{"compound": "rhombohedral Al2Hf3B4", "space_group": "R32, no. 155", "system": "-1.6% uniaxial strain parallel to [1-100]", "method": "DFT-LDA", "near-Fermi-level density of states (DOS, window half-width ≈ 0.2 eV) [states/eV per atom]": 0.124, "energy relative to the unstrained structure [meV atom⁻¹]": 2.927, "uniaxial stress σ (positive in tension) [GPa]": -4.921}
{"compound": "rhombohedral Sr4La", "space_group": "R-3m, no. 166", "method": "r2SCAN+SOC", "near-Fermi-level density of states (DOS, window half-width ≈ 0.2 eV) [states/eV per atom]": 1.223}
{"compound": "rhombohedral SnGe2C", "space_group": "R3m, no. 160", "method": "r2SCAN meta-GGA", "near-Fermi-level density of states (DOS, window half-width ≈ 0.2 eV) [states/eV per atom]": 0.043}
{"compound": "Ta5Pt", "space_group": "Cmmm", "method": "rev-vdW-DF2", "near-Fermi-level density of states (DOS, window half-width ≈ 0.2 eV) [states/eV per atom]": 0.788}
{"compound": "rhombohedral AuNb2C", "space_group": "R-3m, no. 166", "system": "+1.5% biaxial strain in (10-10), no Poisson relaxation", "method": "DFT (PBEsol)", "near-Fermi-level density of states (DOS, window half-width ≈ 0.2 eV) [states/eV per atom]": 0.496, "Fermi velocity averaged over the Fermi surface [10⁵ m/s]": 4.774, "energy relative to the unstrained structure [meV atom⁻¹]": 9.755, "average in-plane stress (σ_xx + σ_yy)/2 (tensile > 0) [GPa]": 6.862}
{"compound": "La2AuO2", "space_group": "I4/mmm", "method": "optB88-vdW", "near-Fermi-level density of states (DOS, window half-width ≈ 0.2 eV) [states/eV per atom]": 0.355}
{"compound": "orthorhombic Ta3W", "space_group": "Cmmm, no. 65", "method": "DFT (PBEsol)", "near-Fermi-level density of states (DOS, window half-width ≈ 0.2 eV) [states/eV per atom]": 1.035, "Fermi velocity averaged over the Fermi surface [10⁵ m/s]": 5.076, "intraband plasma frequency ω_p (isotropic average) [eV]": 7.699, "product of resistivity and electron mean free path, averaged over directions [10⁻¹⁶ Ω m²]": 5.496}
{"compound": "HfPdGeSi", "space_group": "Pmn21", "method": "r2SCAN+D3(BJ)-ATM", "near-Fermi-level density of states (DOS, window half-width ≈ 0.2 eV) [states/eV per atom]": 0.354}
{"compound": "tetragonal ZnFeY2C", "space_group": "P4/mmm, no. 123", "system": "+3.6% uniaxial strain parallel to [110]", "method": "HSE12s", "near-Fermi-level density of states (DOS, window half-width ≈ 0.2 eV) [states/eV per atom]": 0.404, "energy relative to the unstrained structure [meV atom⁻¹]": 7.716, "uniaxial stress σ (positive in tension) [GPa]": 3.910}
{"compound": "trigonal W4Ti5", "space_group": "P-3m1, no. 164", "system": "using the V5W4 cell parameters", "method": "r2SCAN meta-GGA", "near-Fermi-level density of states (DOS, window half-width ≈ 0.2 eV) [states/eV per atom]": 1.270}
{"compound": "cubic CoCa4", "space_group": "Pm-3m, no. 221", "method": "SCAN+rVV10", "near-Fermi-level density of states (DOS, window half-width ≈ 0.2 eV) [states/eV per atom]": 0.698}
{"compound": "monoclinic InAgAu4", "space_group": "C2/m, no. 12", "system": "-0.8% uniaxial strain parallel to [001]", "method": "HSE06 hybrid DFT", "near-Fermi-level density of states (DOS, window half-width ≈ 0.2 eV) [states/eV per atom]": 0.267, "energy relative to the unstrained structure [meV atom⁻¹]": 0.422, "uniaxial stress σ (positive in tension) [GPa]": -0.853}
{"compound": "rhombohedral AlBiPAs", "space_group": "R3m, no. 160", "method": "DFT (PBEsol)", "near-Fermi-level density of states (DOS, window half-width ≈ 0.2 eV) [states/eV per atom]": 0.294}
{"compound": "cubic ordered InSb0.25As0.75", "space_group": "Pm-3m, no. 221", "method": "AM05+SOC", "near-Fermi-level density of states (DOS, window half-width ≈ 0.2 eV) [states/eV per atom]": 0.589}
{"compound": "cubic HgSr", "space_group": "Pm-3m, no. 221", "method": "DFT-LDA", "near-Fermi-level density of states (DOS, window half-width ≈ 0.2 eV) [states/eV per atom]": 0.612, "Fermi velocity averaged over the Fermi surface [10⁵ m/s]": 6.435}
{"compound": "Ir3Zn", "space_group": "P4/mmm", "method": "rev-vdW-DF2", "near-Fermi-level density of states (DOS, window half-width ≈ 0.2 eV) [states/eV per atom]": 0.711, "Fermi velocity averaged over the Fermi surface [10⁵ m/s]": 4.980}
{"compound": "MoCo2", "space_group": "Cmcm", "system": "at 5 GPa", "method": "mBEEF", "near-Fermi-level density of states (DOS, window half-width ≈ 0.2 eV) [states/eV per atom]": 0.953}
{"compound": "tetragonal CuSr2", "space_group": "I4/mmm, no. 139", "method": "rMS-RPBEl", "remark": "doubtful", "near-Fermi-level density of states (DOS, window half-width ≈ 0.2 eV) [states/eV per atom]": 0.979, "Fermi velocity averaged over the Fermi surface [10⁵ m/s]": 3.954}
{"compound": "orthorhombic Pd3TiSc2", "space_group": "Cmmm, no. 65", "method": "PBEsol+SOC", "near-Fermi-level density of states (DOS, window half-width ≈ 0.2 eV) [states/eV per atom]": 0.852}
{"compound": "Mg2YAg", "space_group": "F-43m", "method": "MS0", "near-Fermi-level density of states (DOS, window half-width ≈ 0.2 eV) [states/eV per atom]": 0.581, "Fermi velocity averaged over the Fermi surface [10⁵ m/s]": 4.547}
{"compound": "W2GaC", "space_group": "R3m", "method": "rMS-RPBEl", "near-Fermi-level density of states (DOS, window half-width ≈ 0.2 eV) [states/eV per atom]": 0.625, "Fermi velocity averaged over the Fermi surface [10⁵ m/s]": 4.468}
{"compound": "γ''-Ni3Nb", "method": "SG4", "near-Fermi-level density of states (DOS, window half-width ≈ 0.2 eV) [states/eV per atom]": 0.414, "Fermi velocity averaged over the Fermi surface [10⁵ m/s]": 4.049}
{"compound": "SrFeCoSi2", "space_group": "I-4m2", "method": "WC", "near-Fermi-level density of states (DOS, window half-width ≈ 0.2 eV) [states/eV per atom]": 0.592}
{"compound": "trigonal Zr2SSeTe2", "space_group": "P3m1, no. 156", "system": "-1% uniaxial strain parallel to [11-20]", "method": "rVV10", "near-Fermi-level density of states (DOS, window half-width ≈ 0.2 eV) [states/eV per atom]": 0.251, "energy relative to the unstrained structure [meV atom⁻¹]": 0.697, "uniaxial stress σ (positive in tension) [GPa]": -0.776}
{"compound": "tetragonal Al2NP", "space_group": "P-4m2, no. 115", "method": "M06-SX", "remark": "doubtful: the average over energy may be far from the value at the Fermi level itself, and can even change the other way", "near-Fermi-level density of states (DOS, window half-width ≈ 0.2 eV) [states/eV per atom]": 0.038}
{"compound": "tetragonal Pt5CdAs", "space_group": "P4/mmm, no. 123", "method": "r2SCAN+D3(BJ)-ATM", "near-Fermi-level density of states (DOS, window half-width ≈ 0.2 eV) [states/eV per atom]": 0.407}
{"compound": "tetragonal AuNbTi2", "space_group": "P4/mmm, no. 123", "system": "using the Zr2NbAu cell parameters", "method": "HSE06 hybrid DFT", "near-Fermi-level density of states (DOS, window half-width ≈ 0.2 eV) [states/eV per atom]": 0.884, "Fermi velocity averaged over the Fermi surface [10⁵ m/s]": 3.990}
{"compound": "monoclinic ordered Hf2In0.5Ga0.5", "space_group": "C2/m, no. 12", "method": "vdW-DF3-opt1", "near-Fermi-level density of states (DOS, window half-width ≈ 0.2 eV) [states/eV per atom]": 0.600}
{"compound": "Hf2PtPd", "space_group": "P4/mmm", "method": "HISS", "near-Fermi-level density of states (DOS, window half-width ≈ 0.2 eV) [states/eV per atom]": 0.594, "Fermi velocity averaged over the Fermi surface [10⁵ m/s]": 6.372}
{"compound": "MgRhCu2", "space_group": "I-4m2", "method": "rSCAN", "near-Fermi-level density of states (DOS, window half-width ≈ 0.2 eV) [states/eV per atom]": 0.432, "Fermi velocity averaged over the Fermi surface [10⁵ m/s]": 5.438}
{"compound": "Nb2InC", "space_group": "R3m", "method": "DFT (PBEsol)", "near-Fermi-level density of states (DOS, window half-width ≈ 0.2 eV) [states/eV per atom]": 0.412, "Fermi velocity averaged over the Fermi surface [10⁵ m/s]": 4.523, "intraband plasma frequency ω_p (isotropic average) [eV]": 4.195, "Drude plasma frequency for light polarized in the basal plane [eV]": 4.843, "ω_p ∥ c [eV]": 2.429, "product of resistivity and electron mean free path, averaged over directions [10⁻¹⁶ Ω m²]": 15.32}
{"compound": "YRh2Sn", "space_group": "I4/mmm", "method": "LDA+SOC", "near-Fermi-level density of states (DOS, window half-width ≈ 0.2 eV) [states/eV per atom]": 0.442, "Fermi velocity averaged over the Fermi surface [10⁵ m/s]": 4.878}